Computed values

HfTiInAl (space group P4mm) by PET-OMat-S (machine-learned potential) → elastic stiffness coefficient c44 74.04 GPa, VRH Poisson's ratio 0.270, isotropic aggregate VP 4.613 km s⁻¹, transverse elastic wave velocity in the polycrystal 2.590 km s⁻¹, Debye temperature from elastic constants 321.5 K
TiCuGe (space group P-62m) by DFT-HSE06 → N(E) within ~0.2 eV of EF 0.549 states/eV per atom
In3GaAlAs2Sb3 (space group Cm) by r2SCAN+rVV10 → volume 29.4 A^3/atom
Cs2PdF3Cl (space group Amm2) by DFT-PBEsol → volume 25.6 A^3/atom
HfZr3In2 (space group P-3m1) by DFT-PBEsol → lowest q = 0 optical phonon frequency ν_opt (minus sign if imaginary) 63.54 cm^-1
Fr3HBr2 (space group P-3m1) by DFT-HSE06 → theoretical E_gap 3.46 eV
LaLuCo2Si2 (space group Imma), under uniaxial strain of +2.4% in the [100] direction, other dimensions fixed by DFT-r2SCAN → N(E) within ~0.4 eV of EF 0.533 states/eV per atom, strain energy per atom 7.474 meV atom⁻¹, uniaxial stress (+ tensile, − compressive) 4.934 GPa
Ti6InSn (space group P-6m2) by MS2 → volume 17.7 A^3/atom
TiCu3Al2 (space group P4/mmm) by PBEsol+DMFT → largest lasting magnetic moment of any d shell in the paramagnetic regime 0.456 Bohr magnetons, highest instantaneous on-site magnetic moment of the d electrons 1.698 Bohr magnetons, ratio of the quasiparticle effective mass to the band mass 1.396
B7NP6 (space group I-4m2), [001] axis strained uniaxially by -2.4% by DFT-HSE06 → volume 10.5 A^3/atom
HfVS2Se2 (space group C2/m) by MS-B86bl → N(E) within ~0.2 eV of EF 0.311 states/eV per atom, spin polarization near the Fermi level 71.89 %, max. atomic spin moment ms 1.363 Bohr magnetons
InAl5N4P2 (space group P3m1), lattice parameters set to GaAl5N4P2 values by DFT-r2SCAN → N(E) within ~0.4 eV of EF 0.111 states/eV per atom
CsZnBiF6 (space group P312), (10-10)-plane biaxial strain: -1.5% by DFT-HSE06 → theoretical E_gap 5.89 eV
In3P2As (space group P-3m1), [0001] axis strained uniaxially by -0.5% by optB88-vdW → N(E) within ~0.2 eV of EF 0.513 states/eV per atom
KRbZnSe2 (space group Ima2) by N12 (remark: doubtful) → direction-averaged hole mass mh (harmonic mean) 1.592 m_e
HfPdAgIn (space group F-43m) by PET-OMAD-S (machine-learned potential) → bulk modulus B 133 GPa
CsGaSe2 (space group C2/c) by DFT-r2SCAN → Γ-point frequency of the computational cell's topmost phonon branch 287.6 cm^-1
InS (space group Fm-3m) by r2SCAN+D3(BJ) → formation energy per atom -0.60 eV per atom [experiment: InS (Pnnm): formation enthalpy = -138.1 kJ/mol (298.15 K)]
Bi2Ti4O11 (space group C2/m) by BEEF-vdW → formation energy per atom -2.58 eV per atom
Ag2SnSe2Te (space group Cmc21) by DFT (LDA) (remark: doubtful: it includes the strain energy of another functional's geometry) → formation energy per atom -0.09 eV per atom
ScInS2 (space group R3m) by HSE03 → volume 22.8 A^3/atom
Bi2O2Se (space group I4/mmm), [100] axis strained uniaxially by +0.5% by DFT-r2SCAN (remark: without LO-TO splitting) → maximum zone-center phonon frequency (no LO-TO splitting) 432 cm^-1
InAl3Sb2P2 (space group P3m1), +0.5% uniaxial strain along [1-100] by PET-MAD-S 1.6 (machine-learned potential) → strain energy per atom 0.155 meV atom⁻¹, uniaxial stress (+ tensile, − compressive) 0.399 GPa
TaNbWSi6 (space group Fmm2) by DFT-r2SCAN → electron-phonon coupling parameter 0.247, conduction-electron mean free path at 300 K 13.61 nm